At the RPBE on r²SCAN geometries level, Ti on Ta's site in amorphous Ta50N32O18 (mean over sites) (remark: not checked against measurements; a learned potential made the glass) shows a formation energy of the substitutional atom, bulk Ti and Ta references of -1.15 eV.
At the rev-vdW-DF2 level, substitutional N at a site 5.2 Å below the Mo(111) surface (N displaced from the lattice site after relaxation) (remark: this method missed its lab check on pure metals) shows a reaction energy of N-for-Mo substitution by NH3 gas, with 3/2 H2(g) and solid Mo as by-products of 2.36 eV.
According to RPBE on rescaled rev-vdW-DF2 geometries, substitutional As at a site 2.2 Å below the W(110) surface (remark: the same calculation in rev-vdW-DF2 missed its lab check on pure metals) has a reaction energy of As-for-W substitution by AsH3 gas, with 3/2 H2(g) and solid W as by-products of 1.57 eV and an E_segr from a like site at 4.4 Å depth to this site (negative if exothermic) of 0.21 eV.
According to r²SCAN+rVV10 on rescaled rev-vdW-DF2 geometries, Mg in place of one Si atom 1.5 Å below the Si-terminated CoSi2(111) surface (remark: the same calculation in rev-vdW-DF2 missed its lab check on pure metals; the thin clean slab is slightly more stable with its upper planes slid; metastable, as the impurity lies lower away from the site) has a substitutional energy of Mg at the Si site (μ_Mg and μ_Si from the pure solids) of 1.61 eV and an E_segr from a like site at 6.1 Å depth to this site (negative if exothermic) of 0.10 eV.